Simulation summary

Pb$_2$KBr$_5$ (No. 140), (101) face, terminated by a half layer of Br, with Br and Pb beneath, from the bulk band edges; r2SCAN+rVV10; EA: 3.43 eV
SnZnMgF$_6$ (No. 149), (10-10) face, terminated by a half layer of SnF$_2$, with Zn beneath, from the bulk band edges; r2SCAN meta-GGA; EA: 2.22 eV
FeMgF$_4$ (No. 65), (110) face, F-terminated, with Fe beneath, from the bulk band edges; r2SCAN+U; EA: 3.44 eV
Zn$_2$BO$_4$H (No. 4), (001) face, H-terminated, with O beneath, from the bulk band edges; r2SCAN meta-GGA; EA: 3.47 eV
CaPbO3 (Pnma), (010) surface, ending in CaO over O, from the bulk band edges; r2SCAN meta-GGA; EA: 4.11 eV
Ag$_2$SiO$_3$ (No. 19), (011) face, Ag-terminated, with a half layer of Ag and O beneath, from the bulk band edges; r2SCAN meta-GGA; EA: 3.71 eV
AlInSb$_2$ (No. 115), (001) face, terminated by a half layer of In, with Sb beneath, from the bulk band edges; r2SCAN+rVV10; EA: 3.57 eV
Nb$_2$Ni$_4$O$_9$ (No. 60), (100) face, Ni$_2$O$_2$-terminated, with O beneath, from the bulk band edges; r2SCAN+U; EA: 3.19 eV
GaMo4Se8 (F-43m), (100) surface, ending in 4 Se over 2 Mo, from the bulk band edges; r2SCAN meta-GGA; EA: 4.92 eV
Na2Mn(NH2)4 (P21/c), (10-1) surface, ending in H over H and Mn, from the bulk band edges; r2SCAN meta-GGA; EA: 1.37 eV
BPS$_4$ (No. 23), (011) face, S-terminated, with S and BP beneath, from the bulk band edges; r2SCAN+rVV10; EA: 3.86 eV
pyrite-type PtP$_2$, (111) face, terminated by 3 P, with P beneath, from the bulk band edges; r2SCAN meta-GGA; EA: 4.38 eV
K17Fe5O16 (Cm), (010) surface, ending in K over K and O, from the bulk band edges; HSE06 hybrid DFT; EA: -0.88 eV
PtSr$_2$SbO$_6$ (No. 12), (100) face, Sr-terminated, with O beneath, from the bulk band edges; r2SCAN meta-GGA (remark: The ionisation energy lies outside the usual range, so it may be wrong); EA: 0.93 eV
Ho(TeO3)Cl (Pnma), (101) surface, ending in O over Te and Cl, from the bulk band edges; r2SCAN meta-GGA (remark: 4f levels left out); EA: 3.16 eV
PtNiCa$_2$O$_6$ (No. 12), (20-1) face, terminated by a half layer of Ni, with 2 O beneath, from the bulk band edges; HSE06 hybrid DFT; EA: 4.44 eV
wurtzite CuI, (21-30) face, CuI-terminated, with CuI beneath, from the bulk band edges; r2SCAN+rVV10; EA: 3.29 eV; vs experimental value: CuI (F-43m): electron affinity 3 eV
AlFeZnO$_4$ (No. 74), (001) face, terminated by a half layer of Al$_2$O$_4$, with Zn beneath, from the bulk band edges; HSE06 hybrid DFT; EA: 6.12 eV
sulvanite-type NbCu$_3$Te$_4$, (100) face, terminated by a half layer of Cu, with 2 Te beneath, from the bulk band edges; HSE06 hybrid DFT; EA: 3.25 eV
Nb$_3$TiO$_6$ (No. 148), (21-34) face, Nb3TiO6-terminated, with Nb3TiO6 beneath, from the bulk band edges; r2SCAN+U; EA: 3.21 eV
TiMnSb$_2$O$_8$ (No. 65), (010) face, terminated by 2 O, with MnTiSb$_2$O$_4$ beneath, from the bulk band edges; HSE06 hybrid DFT; EA: 5.34 eV
CuBa$_2$TeO$_6$ (No. 2), (111) face, Ba-terminated, with O beneath, from the bulk band edges; HSE06 hybrid DFT; EA: 1.95 eV
RhPS (No. 29), (001) face, P-terminated, with Rh beneath, from the bulk band edges; HSE06 hybrid DFT; EA: 4.48 eV
Y$_2$C$_3$N$_6$ (No. 12), (110) face, CN$_2$-terminated, with Y beneath, from the bulk band edges; HSE06 hybrid DFT; EA: 2.86 eV
NiP2O6 (C2/c), (11-1) surface, ending in O (out of PO) over P, O, O (out of NiO), O and 2 O, from the bulk band edges; r2SCAN+U; EA: 4.84 eV
Rb2CrO4 (Pnma), (100) surface, ending in Rb over O, from the bulk band edges; r2SCAN meta-GGA; EA: 2.41 eV
CeTeCl (No. 62), (101) face, Cl-terminated, with Ce beneath, from the bulk band edges; r2SCAN+rVV10; EA: 4.21 eV
Cu$_2$LuO$_4$ (No. 15), (111) face, O-terminated, with O and LuO beneath, from the bulk band edges; HSE06 hybrid DFT; EA: 4.64 eV
C26H22Bi2Br6S4 (P-1), (-113) surface, ending in H over H2S, from the bulk band edges; HSE06 hybrid DFT; EA: 3.46 eV
AsO2 (Pnma), (001) surface, ending in 2 O (out of AsO2) over As, As (out of AsO2), 2 O, 2 O, AsO2, As, As and AsO2, from the bulk band edges; HSE06 hybrid DFT; EA: 2.88 eV
AgAsS (No. 62), (010) face, AgAsS-terminated, with AgAsS beneath, from the bulk band edges; HSE06 hybrid DFT; EA: 4.69 eV
orthorhombic WSnO$_4$, (010) face, terminated by a half layer of Sn, with O beneath, from the bulk band edges; r2SCAN meta-GGA; EA: 3.66 eV